With TASK, we obtain for a Si vacancy near the interface of nitrided SiO2 on the polar faces of 4H-SiC (3.2 Å into the 4H-SiC from interface 1, the Si face, (0001), of 4H-SiC against nitrided SiO2) (remark: one site in one model; the same calculation in HSE06 missed its lab check) a -2/-3 trap level above the valence band edge of 4H-SiC of 2.40 eV and a -3/-4 trap level above the valence band edge of 4H-SiC of 2.92 eV.